r2SCAN-D4//ωB97X-D3(BJ) predicts that the gas-phase ion-pair formation e⁻ + Si(nBu)F3 → SiF3⁻ + nBu⁺ (rearranged) + e⁻ (remark: not checked against measurements) has a thermochemical onset at 0 K of 8.82 eV. B2GP-PLYP-D3(BJ)//ωB97X-D3(BJ) gives the gas-phase dissociative ionization e⁻ + MoF4Cl2 → MoF3Cl2⁺ + F + 2 e⁻ (remark: not checked against measurements) a thermochemical onset at 0 K of 12.70 eV. PBE0-D3(BJ)//ωB97X-D3(BJ) gives dissociative electron attachment to gas-phase InCl2(AsH3) producing InCl2⁻ and AsH3 (remark: not checked against measurements) a thermochemical onset at 0 K of -2.83 eV. ωB97M-V//ωB97X-D3(BJ) predicts that the gas-phase dissociative electron attachment e⁻ + HfMeCl → HfCl + CH3⁻ (remark: not checked against measurements) has a thermochemical onset at 0 K of 3.02 eV. PBE0-D3(BJ)//ωB97X-D3(BJ) gives the reaction C5F10O(g) + e⁻ → CF3CFC(O)CF3⁻(g) + CF3⁺(g) + e⁻ (parent molecule: perfluoro(3-methyl-2-butanone)) (remark: not checked against measurements) a thermochemical onset at 0 K of 9.02 eV. B2GP-PLYP-D3(BJ)//ωB97X-D3(BJ) gives the gas-phase DEA reaction e⁻ + AgBr → Ag + Br⁻ (remark: not checked against measurements) a thermochemical onset at 0 K of -0.50 eV. PBE0-D3(BJ)//ωB97X-D3(BJ) gives dissociative electron attachment to gas-phase C2Cl4 yielding CCl2⁻ + CCl2 (parent molecule: tetrachloroethylene) (remark: not checked against measurements) a thermochemical onset at 0 K of 3.42 eV. CCSD(T)//ωB97X-D3(BJ) predicts that the gas-phase dissociative electron attachment e⁻ + ZrCl2(OMe) → ZrCl(OMe) + Cl⁻ (remark: not checked against measurements; a ground state's spin is unsure) has a thermochemical onset at 0 K of 1.88 eV. PBE0-D3(BJ)//ωB97X-D3(BJ) gives the gas-phase dissociative ionization e⁻ + NbO(OH)2 → NbO(OH)⁺ + OH + 2 e⁻ (remark: not checked against measurements) a thermochemical onset at 0 K of 12.54 eV. B2GP-PLYP-D3(BJ)//ωB97X-D3(BJ) gives the gas-phase dissociative ionization e⁻ + Si(NEt2)2 → Si(NEt2) + NEt2⁺ (rearranged) + 2 e⁻ (remark: not checked against measurements) a thermochemical onset at 0 K of 8.53 eV. r2SCAN-D4//ωB97X-D3(BJ) gives the gas-phase ion-pair formation e⁻ + Co(CO)(NO)(PF3) → Co(CO)(NO)⁺ + PF3⁻ + e⁻ (remark: not checked against measurements) a thermochemical onset at 0 K of 9.64 eV. B2GP-PLYP-D3(BJ)//ωB97X-D3(BJ) predicts that the gas-phase dissociative electron attachment e⁻ + CF3CH2CH3 → CF3CH2CH2⁻ + H (parent molecule: 1,1,1-trifluoropropane) (remark: not checked against measurements) has a thermochemical onset at 0 K of 3.78 eV.